Simulation summary

| Compound | Space group | Functional | Lowest empty 4f level in r2SCAN+U [eV] | Energy position of the topmost occupied 4f state from r²SCAN+U [eV] |
|---|---|---|---|---|
| EuB2O3F2 | Pnc2 | r2SCAN+U, with Eu²⁺ and U = 5 eV | 13.5 | 2.6 |
| Eu3(PO4)2 (europium(II) phosphate) | #147 | r2SCAN+U, with Eu²⁺ and U = 5 eV | 12.8 | 2.4 |